Formula & Space group & System & Method & Remark & Result \\
\hline
GeSb$_{2}$Te$_{4}$ & R$\bar{3}$m & +2% uniaxial strain along [1-100] & LDA & doubtful & D(E) averaged from about 0.2 eV below to about 0.2 eV above E$_{F}$ 0.346 states/eV per atom \\
Li2TaSbO6 & R-3 & - & SevenNet-0 (machine-learned potential) & - & atomic volume 11 Å³ per atom \\
Li$_{2}$NbBiO$_{6}$ & R3 & - & MACE-MPA-0 (machine-learned potential) & - & atomic volume 12 Å³ per atom \\
PbGe3SSe3 & Pm & - & rev-vdW-DF2 & - & calculated density 5.976 g/cc; average nearest-neighbor distance ⟨d$_{NN}$⟩ 2.563 Å; a-axis lattice constant 4.422 Å; lattice parameter b 3.928 Å; c-axis length 11.10 Å; angle between the a and c axes of the conventional cell 90.44 degrees \\